First-principles data

At the transition-state theory on HSE06-D3(BJ)//r²SCAN+rVV10 with a CCSD(T) cluster correction level, the etch step (*Si)SiF3 + HF(g) + H2O(g) → *SiH + H2O(g) + SiF4(g) (HF breaking the last Si-Si back bond, with H2O as the proton's relay) on Si(111), with one H on each top Si atom (1.15 nm² cell) (remark: r2SCAN+rVV10 missed its lab check on barriers; a lower path may exist) shows a log10 of the forward rate constant (s⁻¹) at 25 °C, starting from the adsorbed reactant of -19.1, a log10 of the forward rate constant (s⁻¹) at 250 °C, starting from the adsorbed reactant of -6.4 and a log10 of the forward rate constant (s⁻¹) at 600 °C, starting from the adsorbed reactant of 0.3.